Computed values

crystal  space group  case  functional  remark  contact hyperfine coupling to the lithium-7 nucleus [MHz]  axial component b of the ⁷Li hyperfine tensor (A∥ = A_iso + 2b) [MHz]  e²qQ/h for ⁷Li [MHz]  ∫(ρ↑ − ρ↓) dV over the atom's Voronoi cell [electrons]
monoclinic Ga2O3  -  pair made of F replacing O and Li replacing Ga, charge +1, spin 1, on the Ga site with 4 O at a mean 1.84 Å and the O site with 3 Ga at a mean 1.91 Å, about Cs symmetry, nucleus: Li with 3 O at 1.83 to 1.93 Å and 1 F at 1.88 Å, part of the defect, 1.93 Å from the atom with the most spin  r2SCAN on HSE06 geometries  -  -2.85  -1.08  0.15  -0.007
wurtzite AlN  P63mc  Li on Al's site next to Zn on Al's site, charge 0, spin 3/2, about Cs symmetry, nucleus: Li with 4 N at 1.96 to 2.13 Å, part of the defect, 2.13 Å from the atom with the most spin  r2SCAN on HSE06 geometries  -  -4.17  -1.25  0.17  0.098
InGaZnO4  P2/m  pair made of Li replacing Zn and Mg replacing Zn, Ga and Zn ordered in rows, charge 0, spin 1/2, about C1 symmetry, nucleus: Li with 4 O at 1.94 to 2.03 Å, part of the defect, 2.03 Å from the atom with the most spin  PBEsol on HSE06 geometries  -  -2.01  1.51  -0.08  -0.003
diamond cubic Si  -  pair made of substitutional Pt and a Li interstitial, charge 0, spin 1/2, about C1 symmetry, nucleus: Li with 9 Si at 2.44 to 2.76 Å and 1 Pt at 2.50 Å, part of the defect, 2.5 Å from the atom with the most spin  r2SCAN on HSE06 geometries  the ground state is unsure  -0.51  -0.61  0.18  0.015
wurtzite GaN  P63mc  pair made of Fe replacing Ga and Li replacing Ga, charge -1, spin 3, about Cs symmetry, nucleus: Li with 3 N at 1.96 to 2.00 Å, part of the defect, 3.21 Å from the atom with the most spin  r2SCAN on HSE06 geometries  a state with opposed spins is lower; not HSE06's ground state  -0.44  -0.64  -0.35  0.031